With r2SCAN+D3(BJ), we obtain for CuTeBiSe (space group R3m) (remark: doubtful: it includes the strain energy of another functional's geometry) a heat of formation of -0.04 eV per atom.
Calculations on TaSn2S4Se2 (space group C2/m) with HSE06 (remark: doubtful: it includes the strain energy of another functional's geometry) yield a heat of formation of -0.54 eV per atom.